Compound	Theory	Remark	Activation barrier relative to the adsorbed reactant [eV]
CH$_3$C(C)CO(a) → CH$_3$CC(a) + CO(a) on the ruthenium (0001) surface	optB88-vdW//rev-vdW-DF2	the same calculation in rev-vdW-DF2 missed its lab check	0.82